{"compound": "Zr4CoP", "space_group": "P4/mcc", "system": "(100) surface, ending in P over Zr and, on the other side, ending in Zr over Zr and Co", "method": "DFT-r2SCAN", "mean surface energy [J/m²]": 1.82, "mean tensile surface stress averaged over directions [N/m]": 0.8}
{"compound": "MgAg3Zn4", "space_group": "Immm", "system": "(011) surface, ending in Zn over Ag", "method": "DFT-r2SCAN", "mean surface energy [J/m²]": 1.10, "mean tensile surface stress averaged over directions [N/m]": 0.8}